HSE06 on r2SCAN geometries gives a Ga atom (bonded to 4 O; 2.42 Å from the defect) at interstitial H (charge -1; as a hydroxyl; nearest metals Ga at 2.4 Å, Ga at 2.4 Å, Ga at 2.5 Å, Ga at 3.0 Å and Ga at 3.2 Å) in amorphous Ga2O3 (remark: such values missed their lab check; a learned potential made the glass; metals trap two of the electrons) a ⁷¹Ga C_Q of 19.6 MHz.
HSE06 on r2SCAN geometries predicts that a Ga atom (bonded to 4 O; 3.50 Å from the defect) at an O vacancy (charge 0; the missing O was bonded to 3 Ga; nearest metals Ga at 1.4 Å, Ga at 1.9 Å, Ga at 2.7 Å, Zn at 3.2 Å and Ga at 3.5 Å) in a-GaZnO (Ga:Zn = 2:1) (remark: such values missed their lab check; a learned potential made the glass) has a ⁷¹Ga C_Q of 9.9 MHz.
HSE06 on r2SCAN geometries gives a Ga atom (bonded to 4 O at 1.79 to 1.91 Å) (the lower in coupling of 2 such) in a-InGaO (In:Ga = 1:5) (pristine, quenched model 3) (remark: such values missed their lab check; a learned potential made the glass) a ⁷¹Ga C_Q of -14.9 MHz.
LAK on r2SCAN geometries gives a Ga atom (bonded to 5 O; 2.69 Å from the defect) at an O vacancy (charge +2; the missing O was bonded to 2 Ga; nearest metals Ga at 2.2 Å, Ga at 2.7 Å, Ga at 2.9 Å, In at 3.4 Å and In at 3.5 Å) in a-InGaO (In:Ga = 1:2) (remark: such values missed their lab check; a learned potential made the glass) a ⁷¹Ga C_Q of 19.6 MHz.
DFT (r2SCAN) gives a Ga atom (bonded to 4 O; 2.64 Å from the defect) at an O vacancy holding two H (charge +2; as one H on metal and a hydroxyl; the missing O was bonded to 2 Ga and 1 Zn; nearest metals Ga at 1.9 Å, Ga at 2.2 Å, Zn at 2.6 Å, Ga at 3.0 Å and Ga at 3.6 Å) in amorphous In-Ga-Zn-O (In:Ga:Zn = 1:4:1) (remark: such values missed their lab check; a learned potential made the glass) a ⁷¹Ga C_Q of 11.5 MHz and an asymmetry η_Q of the quadrupole coupling tensor of 0.29.
LAK on r2SCAN geometries predicts that a Ga atom (bonded to 5 O; 3.26 Å from the defect) at interstitial H (charge +1; as a hydroxyl; nearest metals Ga at 2.5 Å, Ga at 2.6 Å, Ga at 2.6 Å, Ga at 2.7 Å and Ga at 3.3 Å) in amorphous Ga-Zn oxide (Ga:Zn = 5:1) (remark: such values missed their lab check; a learned potential made the glass; includes a lasting rearrangement of the glass) has a ⁷¹Ga C_Q of -16.1 MHz.